When tetragonal thallium telluride (Tl$_{2}$Te$_{5}$) (#87) is calculated with DFT (PBE) (remark: doubtful), the m$_{e}$* is 0.14 m_0.

When monoclinic platinum tungsten selenide (PtWSe$_{4}$) (#10) is calculated with vdW-DF2, the density of states N(E) averaged over approximately E$_{F}$ ± 0.2 eV is 0.591 states/eV per atom.